Simulation summary

Formula	Space group	Method	Remark	Result
MgZr2	R-3m	r2SCAN	-	11 component of the elastic stiffness tensor in Voigt notation 131 GPa; 12 component of the elastic stiffness tensor in Voigt notation 44.8 GPa; 13 component of the elastic stiffness tensor in Voigt notation 38.0 GPa; 33 component of the elastic stiffness tensor in Voigt notation 144 GPa; 44 component of the elastic stiffness tensor in Voigt notation 44.2 GPa; 14 component of the elastic stiffness tensor in Voigt notation 4.3 GPa
GaLaPtSi	Cmcm	r2SCAN	-	width of the energy range where the principal components of Re ε differ in sign 0.00 eV; ⟨ε2^inter⟩ (800–2500 nm) 22
La2NiPd	Amm2	r2SCAN	-	width of the energy range where the principal components of Re ε differ in sign 0.00 eV; ⟨ε2^inter⟩ (800–2500 nm) 23
YPtP	P63/mmc	r2SCAN	-	resistivity × MFP, worst axis 24.4 ×10⁻¹⁶ Ω m²
NiPt3Si4Y2	P-4m2	r2SCAN	-	volume 16.6 A^3/atom
Cl8Cs6Pb	R-3	r2SCAN+rVV10	-	principal EFG component Vzz at the Cs site 3.40 ×10²¹ V/m²; Cs quadrupolar asymmetry parameter ηQ 0.54; absolute value of the nuclear quadrupole coupling constant of cesium 0.282 MHz; highest-frequency Cs NQR line 0.058 MHz; principal EFG component Vzz at the Pb site 2.47 ×10²¹ V/m²; Pb quadrupolar asymmetry parameter ηQ 0.00
In4MgRh5	P4/mmm	r2SCAN	-	450 nm reflectance 48 %; 550 nm reflectance 51 %; 633 nm reflectance 53 %; 650 nm reflectance 54 %
Co2CuSi2	P4/mbm	r2SCAN	-	n(Co 3d) per atom summed over filled states 8.1; DOS-weighted average of E − EF over occupied Co 3d states -2.32 eV; n(Cu 3d) per atom summed over filled states 9.7; DOS-weighted average of E − EF over occupied Cu 3d states -3.55 eV; n(Si 3p) per atom summed over filled states 3.0; DOS-weighted average of E − EF over occupied Si 3p states -5.33 eV
BaCa2RhSr	P4/mmm	r2SCAN	-	Drude plasma energy ħΩ_p 2.53 eV; Fermi-surface rms average of vF 4.11 ×10⁵ m/s; resistivity–mean free path product (ρλ) 33.7 ×10⁻¹⁶ Ω m²; ωp,min 2.44 eV; largest principal plasma frequency 2.57 eV; figure of merit ρλ along the optimal transport axis 32.9 ×10⁻¹⁶ Ω m²
KAuS3	C2/c	r2SCAN+rVV10 shifted to the HSE06 gap	-	direct absorption edge (α = 1 μm⁻¹) 2.90 eV; computed offset of the absorption onset above the band gap 0.17 eV; direct absorption edge (α = 10 μm⁻¹) 3.18 eV; direct absorption coefficient at 589 nm 0.00 per μm; η_max of an ideal 0.5 μm thick solar cell (direct transitions only) 5.5 %
CrPd5	P-62m	r2SCAN	metallic, and in good metals electrons carry most of the heat	electronic contribution to the thermal conductivity (WF law, PBEsol, 300 K) 12 W/m·K; B/G ratio 4.42; P-wave velocity VP 4.51 km s⁻¹; transverse wave speed cT 1.88 km s⁻¹; average acoustic velocity 2.13 km s⁻¹; Debye characteristic temperature 258 K; minimum lattice thermal conductivity 0.76 W/m·K
IrLa6S5	C2/m	r2SCAN+rVV10	-	DOS-weighted average of E − EF over occupied S 3p states -4.35 eV
WTe2	P-6m2	r2SCAN+rVV10 shifted to the HSE06 gap	-	long-wavelength refractive index 3.72; high-frequency dielectric constant ε∞ 13.9; n at 589 nm 4.46; Δn (long-wavelength limit) 0.800; birefringence Δn at 589 nm 1.172; direct absorption edge (α = 1 μm⁻¹) 1.42 eV
CeK3La2S6	C2/m	r2SCAN+rVV10	-	volume 28.4 A^3/atom
O3SrTa	Imma	r2SCAN	-	volume-normalized absorption cross section of a small nanosphere in water (400–700 nm) 30 μm²/μm³; volume-normalized absorption cross section of a small nanosphere in water (700–1350 nm) 39 μm²/μm³
Ga2Mg2Rh3	C2/m	r2SCAN	-	principal EFG component Vzz at the Mg site 1.21 ×10²¹ V/m²; Mg quadrupolar asymmetry parameter ηQ 0.20; absolute value of the nuclear quadrupole coupling constant of magnesium 5.83 MHz; highest-frequency Mg NQR line 1.73 MHz; principal EFG component Vzz at the Ga site -7.58 ×10²¹ V/m²; Ga quadrupolar asymmetry parameter ηQ 0.36
AsAt3Ba6Te2	C2/m	r2SCAN+rVV10	-	resistivity × MFP, worst axis 41.3 ×10⁻¹⁶ Ω m²
Ge3PrV	P63/mmc	r2SCAN	-	ε1 at 633 nm 19; ε2 at 633 nm 31
As3Cl2GeLa6	C2/m	r2SCAN+rVV10	-	ε1 at 633 nm 4.3; ε2 at 633 nm 5.2
AgO8S2Ti	C2/m	r2SCAN+U	-	n(O 2p) per atom summed over filled states 4.9; O 2p-band center vs. VBM (occupied states) -5.04 eV
C26H22CuN4O10	P-1	r2SCAN+rVV10	-	minimum copper–oxygen bond distance d_min 1.99 Å
Ni3P4PtY2	P-4m2	r2SCAN	-	⟨ε2^inter⟩ (800–2500 nm) 30
EuSi6	Cmcm	r2SCAN	metallic, and in good metals electrons carry most of the heat	B/G ratio 1.76; P-wave velocity VP 6.05 km s⁻¹; transverse wave speed cT 3.44 km s⁻¹; average acoustic velocity 3.82 km s⁻¹; Debye characteristic temperature 428 K; minimum lattice thermal conductivity 1.0 W/m·K
tin ditelluride	P63mc	r2SCAN+rVV10	-	Fermi-level density of states 0.29 per eV per atom
K3MnO9Re2	P-3m1	r2SCAN+U	-	interband ε2 at 0.5 eV 2.0; interband ε2 at 0.75 eV 1.6; interband ε2 at 1 eV 3.7; interband ε2 at 1.25 eV 2.3; interband ε2 at 1.5 eV 1.0; interband ε2 at 2 eV 0.45
C16H20N2O2	P1	r2SCAN+rVV10 shifted to the HSE06 gap	-	long-wavelength refractive index 1.69; high-frequency dielectric constant ε∞ 2.87; n at 589 nm 1.72; Δn (long-wavelength limit) 0.169; birefringence Δn at 589 nm 0.184; Abbe number 37
Au2BaPt3	P6/mmm	r2SCAN	-	volume 20.3 A^3/atom
GeIr2La2	C2/c	r2SCAN	-	minimum iridium–germanium bond distance d_min 2.58 Å; minimum lanthanum–iridium bond distance d_min 2.97 Å
K2LiEuI6	Fm-3m	r2SCAN+rVV10	-	abs(m_spin) on Eu (SOC) 6.44 μ_B; spin contribution to the total magnetic moment with SOC 6.15 μB per formula unit
Al2Au7Ga	C2/c	r2SCAN	-	absolute value of the nuclear quadrupole coupling constant of aluminum 4.24 MHz; highest-frequency Al NQR line 1.18 MHz
Ga3InPd4Y2	P-4m2	r2SCAN	-	ε1 at 633 nm -8.6; ε2 at 633 nm 9.7
YZrGa6	P4/mmm	r2SCAN	-	interband ε2 at 3 eV 16; interband ε2 at 5 eV 8.5